First-principles data

DFT-r2SCAN gives P substituting for Zn in ZnAl2O4 spinel in Fd-3m (1 in 8) a computed widest DOS gap near the Fermi level EF of 1.680 eV and a computed highest occupied to lowest unoccupied eigenvalue gap of 1.680 eV. DFT-PBEsol predicts that La substituting for Sr in BaSrMnO4 in I4mm (1 in 4) (remark: doubtful: the moment doesn't fit the electron count, so bands are partly filled on this k-mesh) has a computed widest DOS gap near the Fermi level EF of 0.438 eV and a computed highest occupied to lowest unoccupied eigenvalue gap of 0.000 eV. HSE06+D3(BJ) gives As substituting for Se (next to 2 Pt and 1 Sn) in SnPtSe4 in C2/m (1 in 24) a computed widest DOS gap near the Fermi level EF of 0.531 eV and a computed highest occupied to lowest unoccupied eigenvalue gap of 0.000 eV. DFT-r2SCAN predicts that Sc substituting for Ti in TiMnPtAl in F-43m (1 in 8) (remark: doubtful: the moment doesn't fit the electron count, so bands are partly filled on this k-mesh) has a computed widest DOS gap near the Fermi level EF of 0.440 eV and a computed highest occupied to lowest unoccupied eigenvalue gap of 0.000 eV. DD-RSH-CAM gives a neutral In vacancy (next to 1 In and 3 Te) in InGaSTe in Pm (32-atom cell) (remark: doubtful) a computed widest DOS gap near the Fermi level EF of 0.389 eV and a net spin magnetization integrated over the cell of 1 μ_B. DFT-PBEsol gives the point defect Al_{Cd} (site 5 of 5) in Cd₅Se₃Te₄Zn₂ in P1 (1/10 substitution) a computed widest DOS gap near the Fermi level EF of 0.544 eV and a computed highest occupied to lowest unoccupied eigenvalue gap of 0.000 eV. DFT-HSE06 gives Ga4N3P in Pm a computed widest DOS gap near the Fermi level EF of 0.453 eV and a computed highest occupied to lowest unoccupied eigenvalue gap of 0.453 eV. DFT-HSE06 predicts that the point defect Cl_{O} in Ba₂LaO₆Ru in R-3 (1/18 substitution) (remark: not the ground state; doubtful) has a computed widest DOS gap near the Fermi level EF of 0.516 eV. DFT-HSE06 predicts that CaCu₂S₄Si in I-42m has a computed widest DOS gap near the Fermi level EF of 3.047 eV and a computed highest occupied to lowest unoccupied eigenvalue gap of 3.047 eV. DFT-HSE06 predicts that the neutral point defect Vac_{Cd} in Cd₂Pb₄Se₅Te in P-3m1 (36-atom supercell) has a computed widest DOS gap near the Fermi level EF of 1.048 eV and a computed highest occupied to lowest unoccupied eigenvalue gap of 0.000 eV. DFT-HSE06 predicts that the point defect P_{N} (next to 1 As) in AsMg₂N₃ in Cmc2₁ (1/24 substitution) has a computed widest DOS gap near the Fermi level EF of 3.505 eV and a computed highest occupied to lowest unoccupied eigenvalue gap of 3.505 eV. Experiment gives CuO2Sc (phase not stated) an optical gap of 3.3 eV. HSEsol predicts that hexagonal delafossite CuO₂Sc has a computed widest DOS gap near the Fermi level EF of 3.637 eV and a computed highest occupied to lowest unoccupied eigenvalue gap of 3.637 eV. DFT-PBEsol predicts that the point defect Br_{Cl} in ClH₂LiO in Pmma (1/8 substitution) has a computed widest DOS gap near the Fermi level EF of 5.080 eV and a computed highest occupied to lowest unoccupied eigenvalue gap of 5.080 eV. r2SCAN+D4 gives Al₆AsN₂P₃ in Cm a computed widest DOS gap near the Fermi level EF of 1.068 eV and a computed highest occupied to lowest unoccupied eigenvalue gap of 1.068 eV. In the lab, O4VY (I41/amd) shows a band gap of 3.7 eV (phosphor host, Eu activated). PBE0-1/3 gives zircon-type O₄VY a computed widest DOS gap near the Fermi level EF of 5.990 eV and a computed highest occupied to lowest unoccupied eigenvalue gap of 5.990 eV. r2SCANh predicts that the point defect Cl_{F} in AtFRa in P4/nmm (1/8 substitution) has a computed widest DOS gap near the Fermi level EF of 4.223 eV and a computed highest occupied to lowest unoccupied eigenvalue gap of 4.223 eV.